DFT results

- Ti3Co4Zn [R-3m, No. 166]: PBEsol transverse wave speed cT in a polycrystalline solid 3.091 km s⁻¹, θD from the mean sound velocity 447.6 K
- BaCuIn [P-6m2]: HSE06 average volume per atom 30.5 Å³/atom
- Mg4ZnCd3Al4 [P-43m, No. 215]: LDA calculated energy gap 0.00 eV
- CuCNSe [P6_3mc, No. 186]: HSE06 calculated minimum vertical band gap 3.128 eV
- BaCu2O2 [I41/amd]: PBEsol lowest zone-center optical phonon frequency (negative if imaginary) 46.03 cm⁻¹
- TiMo2GaC2 [P63/mmc]: PBEsol heat of formation -0.53 eV per atom
- NaCdIrH6 [F-43m, No. 216], at 7.5 GPa: HSE06 (remark: without LO-TO splitting) maximum zone-center phonon frequency (no LO-TO splitting) 2193 cm⁻¹
- ordered Ta0.5Nb0.5N [P-6, No. 174]: PBEsol heat of formation -1.34 eV per atom
- ordered Si0.3Ge0.7 [R3m, No. 160]: r2SCAN electron effective mass m* 0.27 m_e
- MgYAuGa [F-43m, No. 216]: r2SCAN (remark: without LO-TO splitting) maximum zone-center phonon frequency (no LO-TO splitting) 211 cm⁻¹
- SnPb3C2Ge2 [Pmm2, No. 25], +1.6% biaxial strain in the (001) plane: r2SCAN density of states N(E) averaged over approximately EF ± 0.2 eV 0.267 states/eV per atom, strain-induced change in total energy 3.703 meV atom⁻¹, direction-averaged in-plane stress σip (positive for tension) 1.451 GPa
- ZrPtGe [P63mc]: HSE06 (remark: doubtful: it includes the strain energy of another functional's geometry) structural energy difference relative to the F-43m form 66.58 meV atom⁻¹
- KInO2 [P63/mmc]: r2SCAN (remark: doubtful: two programs disagree under PBEsol) κph ∥ c at 300 K 5.761 W/m·K
- Y2S3 [P-3m1]: HSE06 calculated energy gap 2.66 eV [expt.: Y2S3 (monoclinic, P21/m): band gap = 2.58 eV]
- Ge4S7O [Cm, No. 8]: rVV10 average volume per atom 19.6 Å³/atom
- Bi3AsSe3Te3 [R3m]: HSE06+D3(BJ) calculated energy gap 0.82 eV